formula, space group, theory, remark, E_form [eV/atom]
Mn2NbZr2, "Immm, no. 71", DFT-PBEsol, -, -0.10
Cd2S3Sn, "Immm, no. 71", DFT-r2SCAN, -, -0.60
MgFeIrSn, F-43m, rSCAN, -, -0.07
Co3Sc2Si, "P6_3/mmc, no. 194", WC, doubtful: it includes the strain energy of another functional's geometry, -0.64
AgAlO4Si, "I-4, no. 82", DFT-PBEsol, -, -2.34
Ag2BiAsSe4, Imma, DFT-r2SCAN, -, -0.18
Fe4Co6MnPd5, P-1, DFT-PBEsol, -, 0.09
O6ScSn2Ta, "Fm-3m, no. 225", MACE-MPA-0 (machine-learned potential), -, -2.42
As2Cs2CuKRb2, "R-3m, no. 166", DFT-PBEsol, -, -0.28
Br2HTl, "I4/mcm, no. 140", DFT (LDA), -, -0.78
ordered Sc2S0.5Se2.5, "C2/m, no. 12", DFT-PBEsol, -, -1.70
ordered CsBaAs0.5Sb0.5, "P4mm, no. 99", DFT-r2SCAN, -, -0.96